Calculated properties

Crystal, Space group, System, Functional, Remark, Surface energy γ [J/m2]
titanium tritelluride, "P2_1/m, no. 11", (001) surface, r2SCAN+rVV10, -, 0.2
tungsten phosphide, "I4_1md, no. 109", (110) surface, r²SCAN, -, 2.0
InPb2Bi, P-6m2, (11-23) surface, r2SCAN+rVV10, -, 0.4
WO3, Cc, (021) surface, r2SCAN+U, may be polar, 0.7
PtSbAs, "Pca2_1, no. 29", (010) surface, r²SCAN, -, 0.9
Ta6Zn7, R-3m, (01-18) surface, r²SCAN, -, 2.5
ordered IrSb2.25As0.75, "R3, no. 146", (12-32) surface, r2SCAN+rVV10, may be polar, 1.3
ordered Zr0.75Ti0.25Ta4N6, "C2/m, no. 12", (11-4) surface, r²SCAN, -, 1.9
Heusler Ni2NbAl, -, "(331) surface, no spin", r²SCAN, -, 2.2
thiospinel CoRh2S4, "Fd-3m, no. 227", (311) surface, r2SCAN+rVV10, -, 1.3
Ca2Au5Zn5, "Pmmm, no. 47", (112) surface, r²SCAN, -, 1.0
molybdenum diselenide, "P6_3mc, no. 186", (10-10) surface, r2SCAN+rVV10, -, 1.6
CaNiCo2O6, "R-3, no. 148", "(2-1-13) surface, no spin", r2SCAN+rVV10, -, 1.7
TlCu3In6SiTe13, "R3, no. 146", (10-14) surface, r2SCAN+rVV10, -, 0.5
MoOsB4, "Pmma, no. 51", (111) surface, r²SCAN, -, 3.3
CdIn, "R-3m, no. 166", (01-12) surface, r2SCAN+rVV10, -, 0.6
famatinite Ga0.75Al0.25As, -, (102) surface, r²SCAN, -, 0.8
Li5Ag4Sb3, "P3m1, no. 156", (10-11) surface, r²SCAN, -, 0.5
Li2Sr3Ge3, Cmcm, (130) surface, r2SCAN+rVV10, -, 0.8
SrMnBiH, P4/nmm, (101) surface, r²SCAN, -, 0.7
Ni2CrWO8, "Amm2, no. 38", (211) surface, r²SCAN, -, 0.6
Sc7Ti4N12, P-1, (2-12) surface, r²SCAN, -, 1.3
Sr6CoAl2Ta3O18, "Immm, no. 71", "(150) surface, no spin", r2SCAN+rVV10, -, 1.8
Ni3BeSi4, "R-3m, no. 166", "(10-17) surface, no spin", r²SCAN, -, 1.7